Simulation summary

[DFT (PBEsol)] lanthanum aluminum germanide (La3Al4Ge2) (P-62m, No. 189): elastic constant C33 = 127.7 GPa, elastic constant C44 = 66.61 GPa, ν (Hill average) = 0.262, polycrystalline longitudinal sound velocity = 4.828 km/s, transverse sound velocity vt of the polycrystalline aggregate = 2.740 km/s, ΘD (elastic) = 322.0 K
[DFT (PBEsol)] CaAl2SiSn (P3m1, No. 156): elastic constant C33 = 79.98 GPa, elastic constant C44 = 23.71 GPa, orientationally averaged unscreened plasma frequency = 2.843 eV, Drude plasma frequency for light polarized in the basal plane = 3.273 eV, Drude plasma energy ħω_p along the c axis = 1.680 eV, direction-averaged resistivity scaling figure of merit (ρ0λ) = 36.93 10⁻¹⁶ Ω m²
[DFT (PBEsol)] barium beryllium nitride (BaBe2N2) (I4/mcm, No. 140): elastic constant C33 = 140.1 GPa, elastic constant C44 = 39.53 GPa, ν (Hill average) = 0.252, polycrystalline longitudinal sound velocity = 6.379 km/s, transverse sound velocity vt of the polycrystalline aggregate = 3.673 km/s, ΘD (elastic) = 514.3 K
[DFT (PBEsol)] InScB2N4 (I-42m): elastic constant C33 = 466.9 GPa, elastic constant C44 = 22.18 GPa, ν (Hill average) = 0.376
[DFT (PBEsol)] KO3At (R3c): elastic constant C33 = 81.90 GPa, elastic constant C44 = 21.15 GPa, ν (Hill average) = 0.321, polycrystalline longitudinal sound velocity = 3.509 km/s, transverse sound velocity vt of the polycrystalline aggregate = 1.800 km/s, ΘD (elastic) = 237.5 K
[HSE06 hybrid DFT] Ca-Pd-Ga compound CaPd2Ga3 (P6/mmm, No. 191): elastic constant C33 = 194.3 GPa, elastic constant C44 = 46.63 GPa, ν (Hill average) = 0.296, polycrystalline longitudinal sound velocity = 4.687 km/s, transverse sound velocity vt of the polycrystalline aggregate = 2.523 km/s, ΘD (elastic) = 320.4 K
[rVV10] ZrPt2S5Se (P3m1, No. 156): elastic constant C33 = 39.63 GPa, elastic constant C44 = 19.33 GPa, ν (Hill average) = 0.229
[DFT (PBEsol)] Mo-Rh-Ga compound MoRh6Ga (P4/mmm, No. 123): elastic constant C33 = 425.0 GPa, elastic constant C44 = 194.1 GPa, ν (Hill average) = 0.280, polycrystalline longitudinal sound velocity = 6.238 km/s, transverse sound velocity vt of the polycrystalline aggregate = 3.451 km/s, ΘD (elastic) = 478.5 K